interstitial O near the interface of SiO2 on the polar faces of 4H-SiC, 3.1 Å into the amorphous SiO2 from interface 1, the Si face, (0001), of 4H-SiC against SiO2, bonded to 1 O + 1 Si at charge 0, bonded to 2 Si at charge -2
functional: TASK
remark: one site in one model; shallow levels aren't counted
trap charge state in equilibrium with EF at Ev of 4H-SiC: 0.00 e
stable charge state for EF at the 4H-SiC conduction band minimum: -2 e